Calculated properties

* In-Ga-Zn oxide (amorphous, 10:1:1 metal atomic ratio), O atom (bonded to 3 In and 1 Zn at 1.98 to 2.17 Å), quenched structure 7, no defects: HSE06 on r2SCAN geometries (remark: such values missed their lab check; a learned potential made the glass) quadrupole coupling C_Q of ¹⁷O 1.35 MHz
* gaseous Si(OMe)2(OiPr), name: isopropoxodimethoxosilicon: binary-encounter-Bethe (BEB) theory on G0W0 levels//ωB97X-D3(BJ) (remark: not checked against measurements) total electron-impact ionization cross section at 8 eV 0.0149 Å², total electron-impact ionization cross section at 10 eV 0.240 Å², total electron-impact ionization cross section at 12 eV 0.703 Å², total electron-impact ionization cross section at 15 eV 2.63 Å², total electron-impact ionization cross section at 20 eV 7.43 Å², total electron-impact ionization cross section at 30 eV 14.8 Å²
* reaction Ni(Me-amd)2* → Ni(CH3NC(CH3)NCH2)(Me-amd)* + H* on Al/Ni-terminated NiAl(110) precovered with 2.4 Me-amd per nm², 1.64 nm² cell, Me-amd: N,N'-dimethylacetamidinate: rev-vdW-DF2 C-H distance in the transition state (breaking bond) 1.61 Å, magnitude of the transition state's imaginary frequency (rigid slab) 858 cm-1, net Bader charge on the adsorbate in the transition state -2.40 e, zero-point correction to the forward barrier -0.17 eV
* sublimation Sn3(Me)6S3(s) → Sn3(Me)6S3(g), molecular lattice, space group P43212, primitive-cell Z = 4: rev-vdW-DF2 (remark: this method missed its lab check on differences between like compounds; probably too high, as the crystal has no thermal expansion or disorder) sublimation entropy at 298 K and 1 bar 239 J/(mol K)
* Ni substituting for Al at the Σ3 (111)[1-10] symmetric tilt grain boundary in CsCl-type RuAl, 1.62 solute atoms per nm²: PBEsol (remark: not checked against measurements) segregation energy from the same sort of site in bulk RuAl (negative if bound) (most stable site) -0.34 eV
* polar orthorhombic Hf$_{0.5}$Zr$_{0.5}$O$_2$ with Ce substituting for 12.5% of the cations, (001)-oriented film at 0% epitaxial strain, biaxial, one Hf$_{14}$Zr$_{14}$Ce$_4$O$_{64}$ special quasirandom structure, uniform switching in which polar layers become spacers and vice versa: r2SCAN+rVV10 mean travel of the anions relative to the cations 0.533 Å, effective charge of an anion over its travel -1.94 e
* TS1 structure for attack of H$_3$PO$_4$ on Sn(OH)$_3$-OSn(OH)$_3$ (a molecular model of SnO$_2$) leading to Sn–O cleavage in water, no further explicit waters, etchant at 1 mol/L, a path on which the metal first binds the new group; at this point: Sn-O forms and H transfer: ωB97M-V/SMD//B3LYP-D4 Sn-O Wiberg bond order (bond to the leaving group) 0.68, intrinsic atomic orbital charge on the central Sn 2.00 e, intrinsic atomic orbital charge on the leaving O -1.01 e, Sn-O Wiberg bond order (forming bond) 0.25
* amorphous InGaO_x (In/Ga = 1/2), Ga atom (bonded to 4 O; 3.90 Å from the defect) at interstitial H (charge +1; as a hydroxyl; nearest metals Ga at 2.4 Å, In at 2.8 Å, Ga at 2.8 Å, In at 3.0 Å and Ga at 3.1 Å): HSE06 on r2SCAN geometries (remark: such values missed their lab check; a learned potential made the glass) quadrupole coupling C_Q of ⁷¹Ga 18.3 MHz
* ZB GaN containing 8.33% calcium and 4.17% niobium (cation basis), unstressed, disorder represented by a single Ga$_{42}$Ca$_4$Nb$_2$N$_{48}$ quasirandom cell: r2SCAN+rVV10 (remark: not checked against measurements) energy relative to the wurtzite phase 67.5 meV per formula unit
* In-Ga-Zn oxide (amorphous, 3:2:1 metal atomic ratio), O atom (bonded to 2 In and 1 Ga; 3.37 Å from the defect) at an O vacancy with one H 2.0 Å away (charge -1; as H on metal; the missing O was bonded to 3 In and 1 Ga; the metals nearest to the vacant site are Ga at 1.8 Å, In at 1.8 Å, In at 2.2 Å, In at 2.4 Å and Ga at 3.8 Å): r2SCAN (remark: such values missed their lab check; a learned potential made the glass; it may ionize in a larger cell; metals trap two of the electrons, and in HSE06 such forms are almost never as stable as charge +1) quadrupole coupling C_Q of ¹⁷O 6.01 MHz, field-gradient asymmetry η 0.31
* Mn-doped wurtzite ZnO with Mn on 33.3% of cation sites, unstressed, disorder represented by a single Zn$_{32}$Mn$_{16}$O$_{48}$ quasirandom cell: HSE06 (remark: this method missed its lab check; an electronic state is unsure) computed band gap (counting any defect levels) 1.09 eV
* bare (111)-oriented aluminum surface, Al atom (in C2H6Al; bonded to 2 C, and to 2 Al of the surface) of the adsorbed product of the step AlHMe2 → AlMe2* + H*, coverage 0.91 × 10¹⁴ cm⁻²: PBEsol ΔSCF on r2SCAN+rVV10 geometries (remark: its lab check passed, but had no case like this; the product may have lower forms) core-level Al 2p3/2 binding energy (from the Fermi level, calibrated to one measured line) 72.41 eV, core-level Al 2p3/2 binding-energy shift (relative to the substrate's own line) -0.23 eV
* gas-phase dissociation NbF$_5$(thf) → NbF$_4$(thf) + F, thf: tetrahydrofuran: r2SCAN-D4//ωB97X-D3(BJ) (remark: not checked against measurements) bond dissociation energy at 0 K 5.69 eV
* CaF$_2$ [Fm$\bar{3}$m, No. 225], Y substitutional on Ca, total magnetic moment 0 μB for q = +1 and 1 μB for q = 0: DD-r2SCAN (remark: one charge is never the lowest (negative U)) transition level above valence band (+1/0) 11.31 eV, transition level below conduction band (+1/0) 1.45 eV
* 2H-MoS$_2$:N (P63/mmc, [N] = 7.7×10²⁰ cm⁻³, 2.08% of S sites), non-SOC calculation, bulk layered phase, ordered array of charge-neutral dopants, undoped lattice constants from r2SCAN+rVV10: LAK on r2SCAN+rVV10 geometries (remark: the same calculation in HSE06 missed its lab check) computed change in the band gap (undoped host with as many holes in jellium) 0.004 eV, optical effective mass (undoped host with as many holes in jellium) 0.855 m_e, unscreened plasma energy (undoped host with as many holes in jellium) 1.11 eV
* interstitial O near the interface of SiO$_2$ on the polar faces of 4H-SiC, d = 0.3 Å into 4H-SiC, interface 1, 4H-SiC (0001) (Si face)/SiO$_2$, q = 0: bonded to 1 C + 1 Si, q = -2: bonded to 2 Si: HSE06 (remark: one site in one model; its rebonding leaves an atom further out short of a bond) net spin moment (charge state -1) 1 μB, length of the O atom's shortest bond, to Si (charge state -1) 1.657 Å, intrinsic atomic orbital (IAO) charge of the O atom (charge state -1) -0.90 e, largest Hirshfeld spin of one atom, on C (charge state -1) 0.54 μB
* h-BN, B–vacancy defect pair (B$_{N}$–V$_{N}$), +1 charge state, lattice parameters fixed at experimental values: r2SCAN (remark: such values missed their lab check) initial-state N 1s binding-energy shift from the perfect crystal (one atom 3.6 Å from the defect's centre) 1.29 eV, initial-state N 1s binding-energy shift from the perfect crystal (one atom 3.8 Å from the defect's centre) 0.62 eV
* Ti3SiC2 [P63/mmc], Fe on C's site: PBEsol on r2SCAN geometries (remark: not checked against measurements) solution energy (against bulk Fe and diamond) 4.74 eV
* Si–N bond cleavage in Si(CH$_2$SiH$_3$)(OH)$_2$-NHSiH$_3$ (SiCN cluster model) by HF$_2$⁻ and NH$_4$⁺ in aqueous solution, 1 M pre-complexed etchant, +3 explicit H2O, associative route: LC-ωPBE-D3(BJ)/SMD//B3LYP-D4 (remark: this method missed its lab check; the change with temperature is unreliable; ωB97M-V's Si-N barriers are far below those from measured etch rates) log10 of the Eyring rate per bond in s⁻¹ (80 °C, 1 mol/L of preassociated etchant) 2.2
* B1 MgO, Na–Na defect pair (Na$_{Mg}$–Na$_{Mg}$), charge 0, spin 1, about D2h symmetry, nucleus: O with 5 Mg at 2.04 to 2.12 Å and 1 Na at 2.19 Å, 3.15 Å from the atom with the most spin, mean of 4 alike: HSE06 (remark: HSE06, which gave the structure, may spread the hole too far) net p spin on the atom (in its PAW sphere) 0.030 electrons
* In$_2$SeTe (GaSe structure) bilayer, layers ordered Te-In-In-Se then Se-In-In-Te going up, under AbbA BccB → AbbA CaaC sliding, stacking listed bottom to top, anions in uppercase: LDA (remark: not checked against measurements) 2D elastic constant C11 of one layer 52.5 N/m, 2D elastic constant C12 of one layer 14.0 N/m
* SnF4(001), reaction Sn* + F* + C2H6(g) → Sn(C2H5)* + HF(g) at a top Sn atom (originally bonded to 6 F), 1.65 nm² cell: ωB97M-V//r2SCAN+rVV10 (remark: not checked against measurements) reaction energy of the ligand's uptake -0.10 eV
* HfZrO$_4$ [Pc, No. 7], C–C defect pair (C$_{O}$–C$_{O}$), ordered phase of the alloy, minimum-energy defect configuration at each q: HSE06 (remark: its two charges lie on unlike sites or axes; not checked against measurements) transition level above the valence band top at a hydrostatic volume change of -1.5% (+2/0) 3.387 eV, transition level above the valence band top at a hydrostatic volume change of +1.5% (+2/0) 3.390 eV, transition level above the valence band top at -2% biaxial strain in the (001) plane (+2/0) 3.637 eV, transition level above the valence band top at +2% biaxial strain in the (001) plane (+2/0) 3.137 eV, transition level above the valence band top at -1% strain under uniaxial stress along [100] (+2/0) 3.450 eV, transition level above the valence band top at +1% strain under uniaxial stress along [100] (+2/0) 3.320 eV
* diamond (C), Ge–N defect pair (Ge$_{C}$–N$_{C}$), charge 0, Cs symmetry, atom: the defect's N, with 2 C and 1 Ge as neighbours: RPBE at r2SCAN's lattice single-atom (Einstein) wavenumber (stiffest axis, with all other atoms held) 1035 cm-1